Simulation summary

MgMoN2 in P63/mmc, Sr substituting for Mo, 1 in 8
functional: PBEsol
cell parameter a: 2.971 Å
lattice constant c: 10.48 Å
avg. dopant–NN distance (6 neighbors): 2.297 Å
ΔV/V (per-atom volumes): 4.800 %

In₂NP in P3m1, No. 156, sulfur-for-nitrogen substitution (S_N) (site 1 of 3), 1 in 9
functional: r2SCAN
cell parameter a: 3.900 Å
lattice constant c: 19.07 Å
avg. dopant–NN distance (4 neighbors): 2.646 Å
ΔV/V (per-atom volumes): 2.912 %

Te₂PtS₆ in C2/m, No. 12
functional: HSE06+D3
cell parameter a: 11.96 Å
b-axis lattice constant: 3.583 Å
lattice constant c: 11.18 Å
density: 4.856 g cm⁻³
average nearest-neighbor distance: 2.428 Å
conventional-cell β: 113.4 deg

Sr2AlNbO6 in Fm-3m, In substituting for Nb, 1 in 4
functional: r2SCAN
cell parameter a: 7.839 Å
avg. dopant–NN distance (6 neighbors): 2.101 Å
ΔV/V (per-atom volumes): 1.984 %

Zr5Pb3Se in P63/mcm
functional: r2SCAN
cell parameter a: 8.713 Å
lattice constant c: 6.120 Å

Pd3Tl2S2 in R-3m, Sn substituting for Tl (8-fold site), 1 in 8
functional: r2SCAN
cell parameter a: 5.883 Å
lattice constant c: 14.05 Å
avg. dopant–NN distance (8 neighbors): 2.922 Å
ΔV/V (per-atom volumes): -0.855 %

AlB2-type TiB2 in P6/mmm
functional: r2SCAN
cell parameter a: 3.025 Å
lattice constant c: 3.223 Å
density: 4.519 g cm⁻³
average nearest-neighbor distance: 1.956 Å
shortest interatomic distance: 1.746 Å
lab value: a = 3.03, c = 3.23 Å (AlB2 type), density 4.52 g/cm³ (AlB2 type, X-ray density)

Pd₂Ge in I4/mmm, No. 139
functional: r2SCAN
cell parameter a: 3.996 Å
lattice constant c: 6.175 Å